Calculated properties

compound & space group & functional & remark & result \\
\hline
KScSeTe & R3m & DFT (PBEsol) & - & lowest optical phonon at the zone centre (negative if imaginary) 98.23 cm⁻¹; mean electronic relative permittivity 8.057; long-wavelength refractive index (mean over directions) 2.839 \\
Br₂PtSe₂ & C2/m & rVV10 & - & lowest optical phonon at the zone centre (negative if imaginary) 57.79 cm⁻¹ \\
Li6AsSb & P-6m2 & DFT (PBEsol) & - & lowest optical phonon at the zone centre (negative if imaginary) 67.05 cm⁻¹; mean electronic relative permittivity 8.053; long-wavelength refractive index (mean over directions) 2.838 \\
Li2TlAsS4 & I-42m & PET-MAD-S 1.6 (machine-learned potential) & - & lowest optical phonon at the zone centre (negative if imaginary) 49.74 cm⁻¹ \\
FePt₂Ti & I4/mmm & DFT (PBEsol) & - & lowest optical phonon at the zone centre (negative if imaginary) 106.3 cm⁻¹ \\
Al₄AsP₂Sb & P3m1 & DFT (PBEsol) & - & lowest optical phonon at the zone centre (negative if imaginary) 46.76 cm⁻¹ \\
Ga₂TiZr₂ & P4/mbm & PET-OMat-S (machine-learned potential) & - & lowest optical phonon at the zone centre (negative if imaginary) 88.84 cm⁻¹ \\
La5As4S & I4/mmm & DFT (PBEsol) & - & lowest optical phonon at the zone centre (negative if imaginary) 43.07 cm⁻¹ \\
AgCo₂Ni & I4/mmm & r2SCAN meta-GGA & - & lowest optical phonon at the zone centre (negative if imaginary) 103.3 cm⁻¹ \\
Au₄CuMg₂Sn & R3̄m & PET-OMat-S (machine-learned potential) & - & lowest optical phonon at the zone centre (negative if imaginary) 40.16 cm⁻¹ \\
Cr3Mn4 & I4/mmm & DFT (PBEsol) & - & lowest optical phonon at the zone centre (negative if imaginary) -53.54 cm⁻¹ \\
Cd₂S₂TeZn & P3m1 & Stillinger-Weber (force field) & - & lowest optical phonon at the zone centre (negative if imaginary) 61.76 cm⁻¹ \\
VNi & P4/mmm & DFT (PBEsol) & - & lowest optical phonon at the zone centre (negative if imaginary) 206.5 cm⁻¹ \\
HfNiRhZn & I4̄m2 & DFT (PBEsol) & - & lowest optical phonon at the zone centre (negative if imaginary) 135.3 cm⁻¹ \\
GeRu₄Si₃ & P4/mmm & PET-OMat-S (machine-learned potential) & - & lowest optical phonon at the zone centre (negative if imaginary) 68.99 cm⁻¹ \\
FePt₃V₂ & Cmmm & DFT (PBEsol) & not the ground state & lowest optical phonon at the zone centre (negative if imaginary) 87.47 cm⁻¹ \\